Simulation summary

Sc<sub>2</sub>ZrCoCu<sub>2</sub>Al<sub>3</sub>(010) surface in Amm2, no. 38, thickness t = 17.0 Å by HISS -> density of states within about 0.2 eV of the Fermi level 0.517 states/eV per atom